Computed values

DFT-r2SCAN predicts that an O atom (bonded to 2 In, 1 Ga and 1 Zn; 3.00 Å from the defect) at interstitial H (charge -1; as H on metal; nearest metals Ga at 1.9 Å, In at 1.9 Å, Ga at 3.0 Å, Ga at 3.2 Å and Ga at 3.3 Å) in non-crystalline In–Ga–Zn oxide with [In]:[Ga]:[Zn] = 2:3:1 (remark: such values missed their lab check; a learned potential made the glass; usually not the lowest form at this charge) has a ¹⁷O quadrupole coupling C_Q (eQV_zz/h) of -4.85 MHz and an electric field gradient asymmetry parameter of 0.58. HSE06 on r²SCAN geometries gives an O atom (bonded to 3 Ga at 1.81 to 1.94 Å) in non-crystalline In–Ga–Zn oxide with [In]:[Ga]:[Zn] = 1:4:1 (quenched structure 4, no defects) (remark: such values missed their lab check; a learned potential made the glass) a ¹⁷O quadrupole coupling C_Q (eQV_zz/h) of 6.76 MHz. LAK on r²SCAN geometries gives an O atom (bonded to 2 In and 2 Ga; 3.54 Å from the defect) at an O vacancy holding two H (charge +2; as one H on metal and a hydroxyl; the missing O was bonded to 2 In, 1 Ga and 1 Zn; nearest metals Zn at 2.0 Å, In at 2.2 Å, In at 2.3 Å, Ga at 2.5 Å and In at 3.4 Å) in non-crystalline In–Ga–Zn oxide with [In]:[Ga]:[Zn] = 1:2:1 (remark: such values missed their lab check; a learned potential made the glass) a ¹⁷O quadrupole coupling C_Q (eQV_zz/h) of 1.95 MHz. HSE06 on r²SCAN geometries gives an O atom (bonded to 2 Ga and 1 Zn at 1.80 to 1.95 Å) in non-crystalline Ga-Zn oxide of metal composition Ga:Zn = 2:1 (quenched structure 4, no defects) (remark: such values missed their lab check; a learned potential made the glass) a ¹⁷O quadrupole coupling C_Q (eQV_zz/h) of 5.85 MHz. DFT-r2SCAN predicts that an O atom (bonded to 3 In and 1 Zn; 2.65 Å from the defect) at an O vacancy with one H 2.8 Å away (charge -1; as H on metal; the missing O was bonded to 2 In and 1 Zn; the metals nearest to the vacant site are In at 1.8 Å, Zn at 1.9 Å, In at 2.5 Å, Zn at 2.7 Å and In at 3.6 Å) in amorphous In-Zn oxide (In:Zn = 5:1) (remark: such values missed their lab check; a learned potential made the glass; it may ionize in a larger cell; metals trap two of the electrons, and in HSE06 such forms are almost never as stable as charge +1) has a ¹⁷O quadrupole coupling C_Q (eQV_zz/h) of 1.38 MHz and an electric field gradient asymmetry parameter of 0.28. HSE06 on r²SCAN geometries predicts that an O atom (bonded to 4 In; 2.79 Å from the defect) at an O vacancy holding one H (charge -1; as H on metal; the missing O was bonded to 3 In; nearest metals In at 1.8 Å, In at 2.1 Å, In at 2.7 Å, In at 3.5 Å and In at 3.6 Å) in non-crystalline In-Zn oxide of metal composition In:Zn = 2:1 (remark: such values missed their lab check; a learned potential made the glass; it may ionize in a larger cell; metals trap two of the electrons, and in HSE06 such forms are almost never as stable as charge +1) has a ¹⁷O quadrupole coupling C_Q (eQV_zz/h) of -1.26 MHz. LAK on r²SCAN geometries predicts that an O atom (bonded to 3 Ga; 3.68 Å from the defect) (the higher in coupling of 2 such) at an O vacancy (charge 0; the missing O was bonded to 4 Ga; nearest metals Ga at 2.0 Å, Ga at 2.1 Å, Ga at 2.3 Å, Ga at 2.3 Å and Ga at 3.1 Å) in amorphous Ga2O3 (remark: such values missed their lab check; a learned potential made the glass) has a ¹⁷O quadrupole coupling C_Q (eQV_zz/h) of 5.16 MHz. LAK on r²SCAN geometries predicts that an O atom (bonded to 4 In; 2.92 Å from the defect) at interstitial H (charge +1; as a hydroxyl; nearest metals In at 2.5 Å, Ga at 2.6 Å, Zn at 2.6 Å, In at 2.6 Å and In at 2.7 Å) in non-crystalline In–Ga–Zn oxide with [In]:[Ga]:[Zn] = 3:1:1 (remark: such values missed their lab check; a learned potential made the glass) has a ¹⁷O quadrupole coupling C_Q (eQV_zz/h) of 2.12 MHz.